Simulation summary

- Ba-Ni-In compound BaNiIn in C2/m, no. 12: r²SCAN energy width ΔE of the hyperbolic window 0.00 eV, average imaginary part of the interband relative permittivity (800–2500 nm) 30
- Ca-Mg-Au-Al compound CaMgAu₂Al in I-4m2, no. 119: r²SCAN bare conduction-electron plasma energy Ep 5.99 eV, lowest principal unscreened plasma frequency 5.43 eV, energy of the lowest plasmon mode 9.44 eV, Q_LSP (−ε′/ε″) at 633 nm 2.0, solar absorptance of an opaque sample 24 %, light transmittance τv of a 10 nm layer 38 %
- Sr-Cu-Au compound SrCu₃Au₂ in P6/mmm, no. 191: r²SCAN copper 3d occupation number per atom 9.8, normalized first moment of the occupied Cu 3d projected density of states about EF -2.73 eV, gold 5d occupation number per atom 9.8, normalized first moment of the occupied Au 5d projected density of states about EF -5.06 eV
- Sc-Zr-Pt-Sn compound ScZr₄Pt₅Sn₅ in R3m, no. 160: r²SCAN minimum Pt–Sn interatomic distance 2.74 Å, minimum Zr–Pt interatomic distance 2.74 Å, minimum Sc–Pt interatomic distance 2.76 Å
- Sc₆Ge₂SbSe₃ in C2/m, no. 12: r²SCAN bare conduction-electron plasma energy Ep 3.11 eV, lowest principal unscreened plasma frequency 2.94 eV, energy of the lowest plasmon mode 17.13 eV, interband transition threshold 0.54 eV, solar absorptance of an opaque sample 58 %, light transmittance τv of a 10 nm layer 36 %
- sodium nickel uranium nitride (Na₄NiU₃N₈) in C2/m, no. 12: r²SCAN hole mass along the a-axis 2.5 mₑ, mh* (∥ b) 12 mₑ
- Co3OF5 in Pm: r²SCAN+U distance to the convex hull 51 meV per atom, density 4.73 g/cm3
- vaterite-type YBO₃ in C2/c, no. 15: r²SCAN effective mass of electrons 1.80 mₑ
- Sc-Ni-Ru compound Sc₄Ni₂Ru in R-3m, no. 166: r²SCAN scandium 3d occupation number per atom 1.9, normalized first moment of the occupied Sc 3d projected density of states about EF -1.80 eV, nickel 3d occupation number per atom 8.9, normalized first moment of the occupied Ni 3d projected density of states about EF -2.10 eV, ruthenium 4d occupation number per atom 7.6, normalized first moment of the occupied Ru 4d projected density of states about EF -2.11 eV
- strontium manganese carbide (SrMn₂C₂) in I4/mmm, no. 139: r²SCAN imaginary part of the dielectric constant due to interband transitions at 3 eV 6.0, imaginary part of the dielectric constant due to interband transitions at 5 eV 8.0
- lead zirconium fluoride (PbZrF₆) in Fm-3m, no. 225: r²SCAN distance to the convex hull 67 meV per atom, cohesive energy 5.18 eV/atom, density 3.83 g/cm3, E_form (SOC) -3.409 eV/atom [expt.: PbZrF6 (Cmme): density 5.9 g/cm³]
- Ni-Ir-Au compound NiIrAu in P4/nmm, no. 129: r²SCAN Ni 3d PDOS at EF (states/eV/Ni atom) 1.05, Ir 5d PDOS at EF (states/eV/Ir atom) 0.87, Au 5d PDOS at EF (states/eV/Au atom) 0.11
- Sc-Sn compound Sc₅Sn₃ in P6₃/mcm, no. 193: r²SCAN CIE 1976 lightness 76, CIELAB red-green coordinate a* 3, CIELAB b* 2, chroma C* 4
- thallium manganese selenide (Tl₃Mn₂Se₄) in C2/c, no. 15: r²SCAN+rVV10 thallium 6s occupation number per atom 1.9, normalized first moment of the occupied Tl 6s projected density of states about EF -4.74 eV, thallium 6p occupation number per atom 1.0, manganese 3d occupation number per atom 5.3, normalized first moment of the occupied Mn 3d projected density of states about EF -2.98 eV, selenium 4p occupation number per atom 4.7
- Sn₅O₁₀P₂ in P-1, no. 2: r²SCAN electron density-of-states effective mass 1.5 mₑ, Nc at 300 K 4.6e+19 per cm³, energy separation to the next conduction band 0.41 eV, effective mass (holes) 1.8 mₑ, valence-band density-of-states effective mass 2.3 mₑ, effective density of states at the valence band edge at 300 K 8.8e+19 per cm³
- Zr-Rh-Pd-Cu compound ZrRhPdCu in F-43m, no. 216: r²SCAN wavelength of the dip in reflectivity 520 nm, reflectance at the local minimum of the reflection spectrum 49 %
- Ti5Mo4Zn in P4/mmm: r²SCAN Ti 3d PDOS at EF (states/eV/Ti atom) 1.24, Mo 4d PDOS at EF (states/eV/Mo atom) 1.28, Zn 3d PDOS at EF (states/eV/Zn atom) 0.026
- C₁₀H₈O₃ in P-1, no. 2: r²SCAN+rVV10 effective mass of holes at 19° to the bc-plane normal 4.0 mₑ, hole mass 12° off the ab-plane normal 8.5 mₑ, hole effective mass at 15° from the b axis 16 mₑ
- ytterbium iridium germanide (YbIrGe) in Pnma, no. 62: r²SCAN germanium 4s occupation number per atom 1.2, normalized first moment of the occupied Ge 4s projected density of states about EF -9.41 eV, germanium 4p occupation number per atom 2.8, normalized first moment of the occupied Ge 4p projected density of states about EF -3.63 eV
- Rb2AgHCl6 in P21/c: r²SCAN+rVV10 mean Bader basin volume V_Bader of Rb 28.3 Å3, mean Bader basin volume V_Bader of Ag 17.6 Å3, mean Bader basin volume V_Bader of H 2.5 Å3, mean Bader basin volume V_Bader of Cl 30.9 Å3
- sodium manganese rhodium sulfide (Na₂MnRh₂S₆) in C2/m, no. 12: r²SCAN rigidity modulus 30.0 GPa, Young modulus 76.0 GPa, Poisson's ratio ν 0.27, density 3.96 g/cm3, modulus of hydrostatic compression 49.0 GPa, universal anisotropic index 1.8
- La₈PSe₄S₃ in R-3m, no. 166: r²SCAN+rVV10 imaginary part of the dielectric constant due to interband transitions at 0.5 eV 45, imaginary part of the dielectric constant due to interband transitions at 0.75 eV 30, imaginary part of the dielectric constant due to interband transitions at 1 eV 9.8, imaginary part of the dielectric constant due to interband transitions at 1.25 eV 4.4, imaginary part of the dielectric constant due to interband transitions at 1.5 eV 2.5, imaginary part of the dielectric constant due to interband transitions at 2 eV 1.7
- europium nickel vanadium oxide (EuNi₂V₂O₈) in R-3, no. 148: r²SCAN+U shifted to the HSE06 gap long-wavelength index of refraction 2.29, high-frequency relative permittivity 5.26, n(589 nm) 2.36, zero-frequency electronic birefringence Δn(0) 0.040, double refraction for 589 nm light 0.242, direct absorption edge (α = 1 μm⁻¹) 1.76 eV
- sodium lithium osmium chloride (NaLiOsCl₆) in P-31c, no. 163: r²SCAN shifted to the HSE06 gap long-wavelength index of refraction 1.99, high-frequency relative permittivity 3.95, n(589 nm) 2.07, zero-frequency electronic birefringence Δn(0) 0.083, double refraction for 589 nm light 0.455, direct absorption edge (α = 1 μm⁻¹) 1.61 eV